Ru (10-12) GB + 2 O (interstitial, sites 1 and 2) / r2SCAN / ΔE_seg per defect: -1.70 eV / grain boundary formation energy: -2.17 J/m^2 / excess volume ΔV/A: 1.27 Å
(21-30) ruthenium grain boundary (form 2) containing an interstitial carbon impurity at position 1 / r2SCAN (our DFT code, on a learned potential's structure, coarse mesh) / ΔE_seg per defect: -1.28 eV
Σ = 11 (113) boundary in molybdenum containing one S interstitial at position 3 and a monovacancy at its most spacious atomic site / LDA (Quantum ESPRESSO, on a learned potential's structure) / ΔE_seg per defect: -0.43 eV